Computed values

We ran SCAN+rVV10 on MgAl2SiO6 [R-3] and found that its volume is 8.8 Å³/atom.
When CaAuSb [#186] is calculated with PET-OMat-S (machine-learned potential), the formation energy is -0.82 eV/atom.
When AgNi2Ga [P4/mmm] is calculated with DFT (r2SCAN), the volume is 12.8 Å³/atom.
When wurtzite MgS [P63mc] (started as wurtzite) is calculated with PET-OMAD-S (machine-learned potential), the elastic Debye temperature is 323.9 K.
When ordered PbGe0.5Si3.5 [#160] is calculated with PET-OMAD-S (machine-learned potential), the shear modulus (Hill average) is 29.71 GPa, the Young's modulus (Hill average) is 77.29 GPa, the elastic constant C11 is 109.0 GPa, the elastic constant C12 is 42.93 GPa, the elastic constant C13 is 38.82 GPa and the elastic constant C33 is 122.8 GPa.
When D03 Fe3Ga is calculated with AM05+SOC (remark: doubtful), the density of states within about 0.2 eV of the Fermi level is 0.812 states/eV per atom, the largest spin moment on one atom is 2.377 μB and the largest orbital moment on one atom, in size is 0.067 μB. In the lab, Fe3Ga (Fm-3m) shows an ordered moment of 1.5 μB (for Fe, 298 K, site A).
We ran PET-OMat-S (machine-learned potential) on BaAu2Ga2 [#139] and found that its formation energy is -0.57 eV/atom.
We ran DFT (r2SCAN) on Y3Au2In [#123] (remark: without LO-TO splitting) and found that its highest zone-center phonon is 168 cm-1.
We ran MS-PBEl on half-Heusler VNiSb (at 2.5 GPa) and found that its density of states within about 0.2 eV of the Fermi level is 0.728 states/eV per atom, its mean Fermi velocity is 1.626 10⁵ m/s, its spin polarisation near the Fermi level is 96.55 % and its largest spin moment on one atom is 1.951 μB.
When SnPtGe [#216] is calculated with AM05, the volume is 20.5 Å³/atom.
We ran DFT (r2SCAN) on Ni7Ge [#225] and found that its lattice constant a is 7.020 Å, its density is 9.284 g/cm³, its mean distance to the nearest neighbour is 2.482 Å, its shortest distance from Ge to its first shell of neighbours is 2.482 Å and its longest distance from Ge to its first shell of neighbours is 2.482 Å.
We ran GAM on Ti5Pb [#10] and found that its density of states within about 0.4 eV of the Fermi level is 1.342 states/eV per atom.
We ran mBEEF on Hg2Ge2P3Sb [#5] and found that its calculated band gap is 0.00 eV.
When AgNCO [#63] is calculated with r2SCAN+D3(BJ) (remark: doubtful: it relaxed to a cell whose proportions differ from the given one's by over 8%), the volume is 14.7 Å³/atom.
When Cu2GeO3 [#9] is calculated with TASK, the hole mass (harmonic mean over directions) is 3.732 m_e.
When Mg3Pd4In2 [#164] is calculated with DFT (r2SCAN), the density of states within about 0.2 eV of the Fermi level is 0.339 states/eV per atom.